{"formula": "Ag1 Ca1 F6 Sc1", "sg": "P42nm, tetragonal", "case": "conduction electrons", "xc": "HSE06 + SOC", "Seebeck coefficient at 900 K (doping 1e+18 per cm³) [μV/K]": -584, "Seebeck coefficient at 900 K (doping 1e+19 per cm³) [μV/K]": -387, "Seebeck coefficient at 900 K (doping 1e+20 per cm³) [μV/K]": -198, "Seebeck coefficient at 900 K (doping 1e+21 per cm³) [μV/K]": -57}
{"formula": "alpha-Ga4GeO8", "sg": "C2/m", "case": "holes", "xc": "r2SCAN + SOC", "remark": "The holes are so heavy that they may hop rather than move in bands, which the calculation assumes", "Seebeck coefficient at 900 K (doping 1e+18 per cm³) [μV/K]": 812, "Seebeck coefficient at 900 K (doping 1e+19 per cm³) [μV/K]": 613, "Seebeck coefficient at 900 K (doping 1e+20 per cm³) [μV/K]": 415, "Seebeck coefficient at 900 K (doping 1e+21 per cm³) [μV/K]": 219}
{"formula": "SrCaZnBi2", "sg": "Cmc21", "case": "holes", "xc": "r2SCAN + SOC", "remark": "The undoped crystal's own electrons and holes change the coefficient by 10 μV/K or more up to 10¹⁹ per cm³ at 300 K, up to 10²⁰ at 600 K and up to 10²⁰ at 900 K, and the second set's often at heavier doping and lower temperature too. Those values, of which some even have their sign reversed, hang on the overlap, and on giving electrons and holes the same relaxation time. r2SCAN can close a real gap. HSE06 gives these bands no gap", "Seebeck coefficient at 900 K (doping 1e+18 per cm³) [μV/K]": -21, "Seebeck coefficient at 900 K (doping 1e+19 per cm³) [μV/K]": -13, "Seebeck coefficient at 900 K (doping 1e+20 per cm³) [μV/K]": 56, "Seebeck coefficient at 900 K (doping 1e+21 per cm³) [μV/K]": 46}
{"formula": "hemimorphite (Zn4Si2O7(OH)2·H2O)", "case": "valence-band holes", "xc": "r2SCAN + SOC", "Seebeck coefficient at 900 K (doping 1e+18 per cm³) [μV/K]": 841, "Seebeck coefficient at 900 K (doping 1e+19 per cm³) [μV/K]": 643, "Seebeck coefficient at 900 K (doping 1e+20 per cm³) [μV/K]": 444, "Seebeck coefficient at 900 K (doping 1e+21 per cm³) [μV/K]": 246}
{"formula": "Be1 Cd1 S2", "sg": "I-42d, tetragonal", "case": "conduction electrons", "xc": "r2SCAN + SOC", "Seebeck coefficient at 900 K (doping 1e+18 per cm³) [μV/K]": -484, "Seebeck coefficient at 900 K (doping 1e+19 per cm³) [μV/K]": -289, "Seebeck coefficient at 900 K (doping 1e+20 per cm³) [μV/K]": -124}
{"formula": "monoclinic barium bismuth oxide", "sg": "C2/m, monoclinic", "case": "valence-band holes", "xc": "HSE06 + SOC", "Seebeck coefficient at 900 K (doping 1e+18 per cm³) [μV/K]": -51, "Seebeck coefficient at 900 K (doping 1e+19 per cm³) [μV/K]": 358, "Seebeck coefficient at 900 K (doping 1e+20 per cm³) [μV/K]": 324, "Seebeck coefficient at 900 K (doping 1e+21 per cm³) [μV/K]": 128}
{"formula": "CaP3", "sg": "P-1", "case": "electrons", "xc": "r2SCAN + SOC", "remark": "The undoped crystal's own electrons and holes change the coefficient by 10 μV/K or more up to 10¹⁹ per cm³ at 300 K, up to 10¹⁹ at 600 K and up to 10²⁰ at 900 K, and the second set's often at heavier doping and lower temperature too. Those values hang on the gap, and on giving electrons and holes the same relaxation time. r2SCAN usually makes a gap too narrow. HSE06 gives these bands a gap of 0.33 eV", "Seebeck coefficient at 900 K (doping 1e+18 per cm³) [μV/K]": -9, "Seebeck coefficient at 900 K (doping 1e+19 per cm³) [μV/K]": -34, "Seebeck coefficient at 900 K (doping 1e+20 per cm³) [μV/K]": -103}
{"formula": "Al1 Ga3 O6", "sg": "R-3, rhombohedral", "case": "valence-band holes", "xc": "r2SCAN + SOC", "Seebeck coefficient at 900 K (doping 1e+18 per cm³) [μV/K]": 866, "Seebeck coefficient at 900 K (doping 1e+19 per cm³) [μV/K]": 667, "Seebeck coefficient at 900 K (doping 1e+20 per cm³) [μV/K]": 469, "Seebeck coefficient at 900 K (doping 1e+21 per cm³) [μV/K]": 273}
{"formula": "ZnBeTe2", "sg": "Pmn21", "case": "holes", "xc": "HSE06 + SOC", "Seebeck coefficient at 900 K (doping 1e+18 per cm³) [μV/K]": 597, "Seebeck coefficient at 900 K (doping 1e+19 per cm³) [μV/K]": 401, "Seebeck coefficient at 900 K (doping 1e+20 per cm³) [μV/K]": 216, "Seebeck coefficient at 900 K (doping 1e+21 per cm³) [μV/K]": 74}
{"formula": "In3 S6 Sb1", "sg": "P21/m, monoclinic", "case": "conduction electrons", "xc": "r2SCAN + SOC", "Seebeck coefficient at 900 K (doping 1e+18 per cm³) [μV/K]": -701, "Seebeck coefficient at 900 K (doping 1e+19 per cm³) [μV/K]": -503, "Seebeck coefficient at 900 K (doping 1e+20 per cm³) [μV/K]": -307, "Seebeck coefficient at 900 K (doping 1e+21 per cm³) [μV/K]": -128}
{"formula": "CdC7H2O6·3H2O", "sg": "P1, triclinic", "case": "conduction electrons", "xc": "HSE06 + SOC", "remark": "The electrons are so heavy that they may hop rather than move in bands, which the calculation assumes", "Seebeck coefficient at 900 K (doping 1e+18 per cm³) [μV/K]": -785, "Seebeck coefficient at 900 K (doping 1e+19 per cm³) [μV/K]": -587, "Seebeck coefficient at 900 K (doping 1e+20 per cm³) [μV/K]": -388, "Seebeck coefficient at 900 K (doping 1e+21 per cm³) [μV/K]": -184}
{"formula": "Ag1 B1 Se2", "sg": "I-42d, tetragonal", "case": "conduction electrons", "xc": "r2SCAN + SOC", "Seebeck coefficient at 900 K (doping 1e+18 per cm³) [μV/K]": -567, "Seebeck coefficient at 900 K (doping 1e+19 per cm³) [μV/K]": -372, "Seebeck coefficient at 900 K (doping 1e+20 per cm³) [μV/K]": -202, "Seebeck coefficient at 900 K (doping 1e+21 per cm³) [μV/K]": -123}
{"formula": "Bi1 Cs1 O2", "sg": "C2/c, monoclinic", "case": "conduction electrons", "xc": "r2SCAN + SOC", "Seebeck coefficient at 900 K (doping 1e+18 per cm³) [μV/K]": -715, "Seebeck coefficient at 900 K (doping 1e+19 per cm³) [μV/K]": -517, "Seebeck coefficient at 900 K (doping 1e+20 per cm³) [μV/K]": -320, "Seebeck coefficient at 900 K (doping 1e+21 per cm³) [μV/K]": -131}
{"formula": "Ca3ZnO4", "sg": "Pmn21", "case": "electrons", "xc": "HSE06 + SOC", "Seebeck coefficient at 900 K (doping 1e+18 per cm³) [μV/K]": -526, "Seebeck coefficient at 900 K (doping 1e+19 per cm³) [μV/K]": -330, "Seebeck coefficient at 900 K (doping 1e+20 per cm³) [μV/K]": -149}
{"formula": "Li7VN4 (lithium nitridovanadate)", "sg": "P42/nmc, tetragonal", "case": "conduction electrons", "xc": "r2SCAN + SOC", "Seebeck coefficient at 900 K (doping 1e+18 per cm³) [μV/K]": -714, "Seebeck coefficient at 900 K (doping 1e+19 per cm³) [μV/K]": -515, "Seebeck coefficient at 900 K (doping 1e+20 per cm³) [μV/K]": -318, "Seebeck coefficient at 900 K (doping 1e+21 per cm³) [μV/K]": -135}
{"formula": "Cl4 Sr1 Zn1", "sg": "I41/a, tetragonal", "case": "conduction electrons", "xc": "HSE06 + SOC", "Seebeck coefficient at 900 K (doping 1e+18 per cm³) [μV/K]": -560, "Seebeck coefficient at 900 K (doping 1e+19 per cm³) [μV/K]": -365, "Seebeck coefficient at 900 K (doping 1e+20 per cm³) [μV/K]": -201, "Seebeck coefficient at 900 K (doping 1e+21 per cm³) [μV/K]": -102}
{"formula": "Sr2InTaO6", "sg": "C2/m", "case": "holes", "xc": "HSE06 + SOC", "Seebeck coefficient at 900 K (doping 1e+18 per cm³) [μV/K]": 875, "Seebeck coefficient at 900 K (doping 1e+19 per cm³) [μV/K]": 677, "Seebeck coefficient at 900 K (doping 1e+20 per cm³) [μV/K]": 479, "Seebeck coefficient at 900 K (doping 1e+21 per cm³) [μV/K]": 282}
{"formula": "Bi1 In1 Se2", "sg": "C2/m, monoclinic", "case": "valence-band holes", "xc": "HSE06 + SOC", "Seebeck coefficient at 900 K (doping 1e+18 per cm³) [μV/K]": 27, "Seebeck coefficient at 900 K (doping 1e+19 per cm³) [μV/K]": 29, "Seebeck coefficient at 900 K (doping 1e+20 per cm³) [μV/K]": 46, "Seebeck coefficient at 900 K (doping 1e+21 per cm³) [μV/K]": 21}
{"formula": "2H-silver indium oxide", "case": "valence-band holes", "xc": "r2SCAN + SOC", "remark": "The undoped crystal's own electrons and holes change the coefficient by 10 μV/K or more up to 10¹⁸ per cm³ at 600 K and up to 10¹⁹ at 900 K, and the second set's often at heavier doping and lower temperature too. Those values, of which some even have their sign reversed, hang on the gap, and on giving electrons and holes the same relaxation time. r2SCAN usually makes a gap too narrow. HSE06 gives these bands a gap of 1.64 eV", "Seebeck coefficient at 900 K (doping 1e+18 per cm³) [μV/K]": -169, "Seebeck coefficient at 900 K (doping 1e+19 per cm³) [μV/K]": 405, "Seebeck coefficient at 900 K (doping 1e+20 per cm³) [μV/K]": 450, "Seebeck coefficient at 900 K (doping 1e+21 per cm³) [μV/K]": 252}
{"formula": "Se4 Sn5 Te1", "sg": "C2/m, monoclinic", "case": "conduction electrons", "xc": "r2SCAN + SOC", "remark": "The undoped crystal's own electrons and holes change the coefficient by 10 μV/K or more up to 10¹⁸ per cm³ at 300 K, up to 10¹⁹ at 600 K and up to 10²⁰ at 900 K, and the second set's often at heavier doping and lower temperature too. Those values hang on the gap, and on giving electrons and holes the same relaxation time. r2SCAN usually makes a gap too narrow. HSE06 gives these bands a gap of 0.14 eV", "Seebeck coefficient at 900 K (doping 1e+18 per cm³) [μV/K]": -3, "Seebeck coefficient at 900 K (doping 1e+19 per cm³) [μV/K]": -32, "Seebeck coefficient at 900 K (doping 1e+20 per cm³) [μV/K]": -166, "Seebeck coefficient at 900 K (doping 1e+21 per cm³) [μV/K]": -83}
{"formula": "Al2 B2 O7 Sr1", "sg": "R-3c, rhombohedral", "case": "conduction electrons", "xc": "r2SCAN + SOC", "Seebeck coefficient at 900 K (doping 1e+18 per cm³) [μV/K]": -553, "Seebeck coefficient at 900 K (doping 1e+19 per cm³) [μV/K]": -356, "Seebeck coefficient at 900 K (doping 1e+20 per cm³) [μV/K]": -170}
{"formula": "Cd1 P4 Si2 Zn1", "sg": "I-4, tetragonal", "case": "conduction electrons", "xc": "r2SCAN + SOC", "Seebeck coefficient at 900 K (doping 1e+18 per cm³) [μV/K]": -647, "Seebeck coefficient at 900 K (doping 1e+19 per cm³) [μV/K]": -450, "Seebeck coefficient at 900 K (doping 1e+20 per cm³) [μV/K]": -261, "Seebeck coefficient at 900 K (doping 1e+21 per cm³) [μV/K]": -111}
{"formula": "N2 Si1 Sr1", "sg": "P21/c, monoclinic", "case": "valence-band holes", "xc": "HSE06 + SOC", "Seebeck coefficient at 900 K (doping 1e+18 per cm³) [μV/K]": 741, "Seebeck coefficient at 900 K (doping 1e+19 per cm³) [μV/K]": 543, "Seebeck coefficient at 900 K (doping 1e+20 per cm³) [μV/K]": 347, "Seebeck coefficient at 900 K (doping 1e+21 per cm³) [μV/K]": 166}
{"formula": "La2ZrO5", "sg": "Pnma", "case": "holes", "xc": "r2SCAN + SOC", "Seebeck coefficient at 900 K (doping 1e+18 per cm³) [μV/K]": 808, "Seebeck coefficient at 900 K (doping 1e+19 per cm³) [μV/K]": 610, "Seebeck coefficient at 900 K (doping 1e+20 per cm³) [μV/K]": 412, "Seebeck coefficient at 900 K (doping 1e+21 per cm³) [μV/K]": 216}
{"formula": "N2 O3 Zr3", "sg": "Cmcm, orthorhombic", "case": "valence-band holes", "xc": "r2SCAN + SOC", "Seebeck coefficient at 900 K (doping 1e+18 per cm³) [μV/K]": 822, "Seebeck coefficient at 900 K (doping 1e+19 per cm³) [μV/K]": 624, "Seebeck coefficient at 900 K (doping 1e+20 per cm³) [μV/K]": 426, "Seebeck coefficient at 900 K (doping 1e+21 per cm³) [μV/K]": 232}
{"formula": "O5 Sc2 Sr2", "sg": "C2/m, monoclinic", "case": "conduction electrons", "xc": "r2SCAN + SOC", "Seebeck coefficient at 900 K (doping 1e+18 per cm³) [μV/K]": -705, "Seebeck coefficient at 900 K (doping 1e+19 per cm³) [μV/K]": -507, "Seebeck coefficient at 900 K (doping 1e+20 per cm³) [μV/K]": -312, "Seebeck coefficient at 900 K (doping 1e+21 per cm³) [μV/K]": -145}
{"formula": "Cs2UO2Cl4 (caesium uranyl chloride)", "sg": "C2/m, monoclinic", "case": "valence-band holes", "xc": "r2SCAN + SOC", "remark": "The holes are so heavy that they may hop rather than move in bands, which the calculation assumes", "Seebeck coefficient at 900 K (doping 1e+18 per cm³) [μV/K]": 830, "Seebeck coefficient at 900 K (doping 1e+19 per cm³) [μV/K]": 632, "Seebeck coefficient at 900 K (doping 1e+20 per cm³) [μV/K]": 433, "Seebeck coefficient at 900 K (doping 1e+21 per cm³) [μV/K]": 233}
{"formula": "CaSc2O4 (calcium scandium oxide)", "sg": "Cmcm, orthorhombic", "case": "conduction electrons", "xc": "r2SCAN + SOC", "Seebeck coefficient at 900 K (doping 1e+18 per cm³) [μV/K]": -638, "Seebeck coefficient at 900 K (doping 1e+19 per cm³) [μV/K]": -440, "Seebeck coefficient at 900 K (doping 1e+20 per cm³) [μV/K]": -247, "Seebeck coefficient at 900 K (doping 1e+21 per cm³) [μV/K]": -91}
{"formula": "LiErO2", "sg": "I41/amd", "case": "electrons", "xc": "HSE06", "Seebeck coefficient at 900 K (doping 1e+18 per cm³) [μV/K]": -539, "Seebeck coefficient at 900 K (doping 1e+19 per cm³) [μV/K]": -342, "Seebeck coefficient at 900 K (doping 1e+20 per cm³) [μV/K]": -160}
{"formula": "TiCoBi", "sg": "F-43m", "case": "electrons", "xc": "HSE06 + SOC", "Seebeck coefficient at 900 K (doping 1e+18 per cm³) [μV/K]": -516, "Seebeck coefficient at 900 K (doping 1e+19 per cm³) [μV/K]": -571, "Seebeck coefficient at 900 K (doping 1e+20 per cm³) [μV/K]": -378, "Seebeck coefficient at 900 K (doping 1e+21 per cm³) [μV/K]": -188}
{"formula": "Ba1 La2 O4", "sg": "Cmcm, orthorhombic", "case": "conduction electrons", "xc": "HSE06 + SOC", "Seebeck coefficient at 900 K (doping 1e+18 per cm³) [μV/K]": -597, "Seebeck coefficient at 900 K (doping 1e+19 per cm³) [μV/K]": -400, "Seebeck coefficient at 900 K (doping 1e+20 per cm³) [μV/K]": -210, "Seebeck coefficient at 900 K (doping 1e+21 per cm³) [μV/K]": -68}
{"formula": "Ag2ZnGeS4", "sg": "Pmn21", "case": "electrons", "xc": "HSE06 + SOC", "Seebeck coefficient at 900 K (doping 1e+18 per cm³) [μV/K]": -442, "Seebeck coefficient at 900 K (doping 1e+19 per cm³) [μV/K]": -250, "Seebeck coefficient at 900 K (doping 1e+20 per cm³) [μV/K]": -98}